Simulation summary

revPBE0 run on tetragonal Hg3S2Se (I-4m2, #119) (remark: doubtful: it includes the strain energy of another functional's geometry) finished: relative energy vs. the P-4m2 ordering with 22% heteroatomic pairs = 0.629 meV/atom
HSE06 run on orthorhombic AlGaSb2 (Pmm2, #25) finished: relative energy vs. the P-4m2 ordering with 22% heteroatomic pairs = 0.951 meV/atom